Calculated properties

According to DFT-r2SCAN, ordered K0.5Rb0.5HI2 (space group I422) has a m_e* of 0.75 m_0.

At the r²SCAN+D3(BJ) level, Be3ZnAt8 (space group C2) shows a volume per atom of 38.4 Å³ per atom.

According to PET-OMAD-S (machine-learned potential), CsLiZnO2 (space group P3m1) (remark: without LO-TO splitting) has a highest-frequency Γ mode without LO–TO splitting of 535 cm-1.

According to DFT-PBEsol, Cs2Li2ZrSe4 (space group C222) has an orientationally averaged electronic relative permittivity ε_r,∞ of 4.301 and an orientationally averaged refractive index in the long-wavelength limit of 2.074.

According to PET-MAD-S 1.6 (machine-learned potential), BaMgAg2Te2F2 (space group P4mm) has a volume per atom of 22.0 Å³ per atom.

According to rev-vdW-DF2, AlSbSiS (space group P3m1) has a bulk modulus of 29 GPa.

According to r²SCAN+D3(BJ), MgNb2O2F8 (space group C2/m) has a volume per atom of 15.6 Å³ per atom.

At the optB86b-vdW level, calcium silver indium selenide (CaAgInSe3) (space group Cm) shows a m_e* of 0.14 m_0.